DFT-PBEsol run on In4AlN3P2 [R3m] (remark: without LO-TO splitting) finished: top optical phonon = 700 cm-1